| Crystal | Case | Method | Remark | Shortest O-Mo contact [Å] | net Bader charge of the O solute atom [e] | Voronoi cell volume of the O solute [Å^3] |
|---|---|---|---|---|---|---|
| interstitial O impurity at a Σ17 asymmetric high-angle grain boundary in bcc Mo (61.9°, (1 -5 5)/(-7 -1 1)) | site 38 of 60, sorted from most to least stable with an ML potential, 0.71 solute atoms nm⁻² | DFT-r2SCAN | may depend on the cell's size | 2.00 | -1.29 | 9.9 |